Computed values

ScTaFe$_4$ intermetallic in F$\bar{4}$3m, cubic, double counting: fixed, kelvin: 600 / PBEsol+DMFT at 600 K with a fixed double counting, paramagnetic / PM-state E$_{gap}$ (DMFT) 0.0 eV / mass enhancement m*/m from DFT+DMFT 2.0 / Sommerfeld coefficient γ per formula unit from DMFT 52.0 mJ/(mol K²) / largest screened local moment along one axis from paramagnetic DMFT 0.8 μB / largest instantaneous local magnetic moment along one axis from DMFT 1.97 μB